According to PET-MAD-S 1.6 (machine-learned potential), Hf3Ti2NbN6 (Amm2) has a ΔEf of -1.8 eV atom⁻¹.
Experimentally, Ta2O5 (phase not stated) has a band gap of 4.0 eV (n-type). At the HSE06@PBE level, Ta2O5 (Cmmm) (under biaxial strain of -1.2% in the (001) plane) shows a theoretical bandgap energy of 4.0 eV.